Calculated properties

compound	space group	theory	remark	result
CdAl4S7	Pmn21	r2SCAN+rVV10	-	electron density of states mass 0.46 m_e; effective density of conduction states at 300 K 7.9e+18 per cm³; distance to the next conduction band 0.36 eV; hole mass 4.7 m_e; hole density of states mass 10 m_e; effective density of valence states at 300 K 8e+20 per cm³
FeRhIrGa	F-43m	DFT (r2SCAN)	-	electrons per atom (filled shells, Fe 3d) 6.4; band centre from the Fermi level (filled shells, Fe 3d) -4.38 eV; electrons per atom (filled shells, Rh 4d) 8.4; band centre from the Fermi level (filled shells, Rh 4d) -3.44 eV; electrons per atom (filled shells, Ir 5d) 8.1; band centre from the Fermi level (filled shells, Ir 5d) -3.68 eV
Ce$_{3}$LaN$_{6}$Sm$_{2}$	C2/m, #12	hybrid DFT (HSE06)	4f moments left out	sizes of the largest moments within atomic spheres (Ce) 0.79 μB
FrO$_{5}$Rb$_{5}$Zn$_{2}$	Cm, #8	DFT (r2SCAN)	-	energy above hull 0.0 meV/atom; density 4.84 g/cm³; formation energy with spin-orbit coupling -1.363 eV/atom